Within r2SCAN with HSE06 band edges, the PtGa2–AlAs(001) interface (remark: this method failed a lab check: a barrier's change between two contacts on one III–V crystal; this method failed a lab check: a barrier's change between two nitrides or other such compounds on Si or Ge) is found to have an electron barrier of 0.98 eV and a hole barrier of 1.02 eV.
Sn(100) on a corundum-structured Ga2O3(01−12) substrate was studied in r2SCAN+rVV10 with HSE06 band edges, where its electron barrier equals 0.94 eV.